Computed values

[r2SCAN meta-GGA] single Sn interstitial in amorphous SiOₓ, x = 1.5, in the +1 charge state, mean over the most stable site of each cell (remark: this method missed its lab check; the glass is a bond-switching model): d_min(Sn–X), X = any neighbouring atom = 2.35 angstrom
[DFT (PBEsol)] Rh (Fm-3m), Sn on Rh's site at the 1/2⟨110⟩ edge dislocation, Burgers vector 1/2⟨110⟩, line along ⟨112⟩, glide plane (111), one defect per 9.3 Å of line: bulk value of the shortest Sn bond length = 2.72 angstrom, Löwdin partial charge of Sn in bulk material = -0.22 e